Computed values

1. VPt2Se6 (space group C2/m, No. 12), isolated sheet, 2 layers: GGA-PBE largest single-site spin moment (m_max) 1.540 μB
2. ordered Hf0.5Zr0.5SiO4 (space group P-4m2, No. 115), N_O center (site 1 of 4), 12.5% N: r²SCAN (remark: doubtful) largest single-site spin moment (m_max) 0.579 μB
3. MnZnTe2 (space group P-4m2): GGA-PBEsol largest single-site spin moment (m_max) 3.893 μB
4. ordered AlTe0.5Se0.5, Sn_Al center (next to 1 Al and 3 Te) in a sheet, 1 in 18: revPBE+D3 largest single-site spin moment (m_max) 0.044 μB